At the r²SCAN+rVV10 level, the (10-1) surface of Ba2ZnBiN [P21/m] shows a surface energy of 0.6 J/m2.
According to r²SCAN+rVV10, the (010) surface of NaZn3AlS5 [Cmc21] has a surface energy of 0.3 J/m2.